Compound  Symmetry  Case  Theory  Remark  Formation energy [eV/atom]  experiment
Pb3SnSeTe3  P4/mmm  -  DFT (LDA)  -  -0.36  -
BiPO4  Cmcm  -  LAK  -  -2.19  BiPO4 (monoclinic, P21/c): formation enthalpy = -1173 kJ/mol
ZrVS4  P-3m1  -  PBE+D3(BJ)  -  -1.23  -
ScInAl2S6  R3  -  WC  doubtful: it includes the strain energy of another functional's geometry  -1.17  -
HfWSe2Te2  P3m1  -  r2SCAN+rVV10  -  -0.61  -
ordered GaP0.5As0.5  C2  -  PBE+rVV10L  doubtful: it includes the strain energy of another functional's geometry  -0.35  -
ordered CaSe0.5Te0.5  P-6m2  -  DFT (LDA)  -  -1.90  -
NaLi3H8N4  I-4  -  DFT-PBEsol  -  -0.54  -
Si2Al3  Immm  -  DFT-PBEsol  -  0.13  -
Pt2SSe3  P-3m1  P-3m1 order with 12% unlike pairs  MACE-MPA-0 (machine-learned potential)  doubtful: it includes the strain energy of another functional's geometry  -0.31  -
SiC  Cm  -  DFT-PBE  -  0.44  SiC (phase not stated): formation enthalpy = -65.3 kJ/mol (298 K)
TiReS4  P-6m2  -  DFT-r2SCAN  doubtful: it includes the strain energy of another functional's geometry  -0.87  -
LiCdAuSn  F-43m  -  r2SCAN+rVV10  doubtful: it includes the strain energy of another functional's geometry  -0.27  -
IrCo3  R-3m  -  DFT-PBEsol  -  0.10  -
PtPb4C4Sn  P3m1  -  DFT-PBEsol  -  1.14  -
TaNb3As2Sb2  Pmm2  -  DFT-PBE  doubtful: it includes the strain energy of another functional's geometry  -0.33  -
beta-quartz GeO2  P6_222  -  r2SCAN+D3(BJ)  doubtful: it includes the strain energy of another functional's geometry  -1.65  GeO2 (phase not stated): formation enthalpy = -551 kJ/mol (298 K)
PbCP2H5I3  Amm2  -  DFT-PBEsol  doubtful: it includes the strain energy of another functional's geometry  -0.02  -
MoSSe  P-3m1  -  r2SCAN+rVV10  doubtful: it includes the strain energy of another functional's geometry  -0.89  -
Y4VGa12  Im-3m  -  DFT-PBE  -  -0.52  -
InGaSeTe  P6_3mc  -  PBE+D3  doubtful: it includes the strain energy of another functional's geometry  -0.39  -
Ta2Si3C3Sn2  R3m  -  rev-vdW-DF2  -  0.38  -
TaNb2P3  Immm  -  SCAN  doubtful: it includes the strain energy of another functional's geometry  -0.56  -
Bi2Sr2CaCu2O8  I4/mmm  -  MACE-MPA-0 (machine-learned potential)  doubtful: it includes the strain energy of another functional's geometry  -1.80  -
In2GaAlO4  P-3m1  -  DFT-r2SCAN  doubtful: it includes the strain energy of another functional's geometry  -2.04  -
Ga2AsCl  P-6m2  -  rev-vdW-DF2  -  -0.26  -
Fe3Co3Mg2C2  P4mm  -  PET-OMat-S (machine-learned potential)  -  -0.05  -
YScN2  P4/mmm  -  RPBE  -  -1.79  -
HCrO2  Cmcm  -  DFT-r2SCAN  -  -1.90  Cr2O3(H2O) (phase not stated): formation enthalpy = -358 kcal/mol (298 K)
MnSe2  Fd-3m  -  DFT-r2SCAN  doubtful: it includes the strain energy of another functional's geometry  -0.68  MnSe2 (Pa-3): formation enthalpy = -180.5 kJ/mol (single crystal, 298.15 K, recalculated from 630-760 K with estimated heat capacity, emf)
AlBSb2  Amm2  -  DFT (LDA)  -  0.66  -
MnZn3  P4/mmm  -  PET-OMat-S (machine-learned potential)  doubtful  -0.06  -